Simulation summary

Task: estimate the DFT-HSE06 result for a B-on-N antisite in hexagonal BN (at the measured lattice, charge +1, spin 1/2, about C1 symmetry, nucleus: B with 2 N at 1.44 to 1.45 Å and 1 B at 1.69 Å, 1.69 Å from the atom with the most spin) (remark: the state is in doubt; in a test radical the isotropic part was over 25% off the all-electron value).
Answer: a_iso(¹¹B) -7.34 MHz and ¹¹B anisotropic hyperfine constant b (A∥ = a + 2b) 2.55 MHz